DFT results

crystal & symmetry & functional & bulk modulus [GPa] \\
\hline
K2InGaH4 & Amm2 & MACE-MPA-0 (machine-learned potential) & 18 \\
Na2YAgI6 & R3, no. 146 & r2SCAN & 12 \\
LaFe2In2B & P4/mmm, no. 123 & PET-OMat-S (machine-learned potential) & 89 \\
Au5Sn2 & P4/mmm, no. 123 & MACE-MPA-0 (machine-learned potential) & 81 \\
Nb4CN3 & P-3m1, no. 164 & PET-OMat-S (machine-learned potential) & 311 \\
Fr2CaCl4 & I4/mmm, no. 139 & PBEsol & 20 \\
SrZrPt2Zn2 & P-3m1, no. 164 & PBEsol & 86 \\
CsRbGeBr2Cl2 & I4mm & LDA & 24 \\
ReCrB2 & Amm2, no. 38 & HISS & 375 \\
PdNi5 & Cmmm & PET-OMat-S (machine-learned potential) & 195 \\
SnGeSi4 & P3m1, no. 156 & PET-OMAD-S (machine-learned potential) & 72 \\
In2AlGaSe4 & I-42m, no. 121 & LDA & 39 \\
ScTiN & P-6m2, no. 187 & PBEsol & 133 \\
In2Al3P2Sb3 & R3m, no. 160 & PET-OMat-S (machine-learned potential) & 51 \\
VMoIrRh & Pmmm, no. 47 & PET-OMat-S (machine-learned potential) & 255 \\
Ca3IrC4 & C2/m, no. 12 & PBEsol & 77 \\